DFT results

Crystal	Space group	Case	Theory	Result
Hf2BC	Cmcm, #63	-	r²SCAN	electric field gradient Vzz at B -0.67 ×10²¹ V/m²; EFG asymmetry parameter η at the B site 0.10; size of the B NMR quadrupolar coupling CQ 0.661 MHz; frequency of the uppermost B NQR line 0.331 MHz; electric field gradient Vzz at C -0.86 ×10²¹ V/m²; EFG asymmetry parameter η at the C site 0.11
C10H4Ba2O9	C2/c, #15	-	r2SCAN+rVV10 shifted to the HSE06 gap	n(589 nm) at 7° from c 1.70; n(589 nm) nearly ⊥ bc 1.94; n (E ∥ b, λ = 589 nm) 1.96
rubidium zinc tin telluride (Rb2ZnSnTe4)	I-42m, #121	Sn-119 Mossbauer data	r2SCAN+rVV10	isomer shift (IS) at the Sn site relative to CaSnO3 or SnO2 1.82 mm/s; QS(Sn) 0.18 mm/s; electric field gradient Vzz at Sn -2.12 ×10²¹ V/m²; EFG asymmetry parameter η at the Sn site 0.00
iron silicide (Fe13Si2)	P-1, #2	-	r²SCAN	minimum Fe–Fe interatomic distance 2.40 Å; closest Fe–Si contact distance 2.43 Å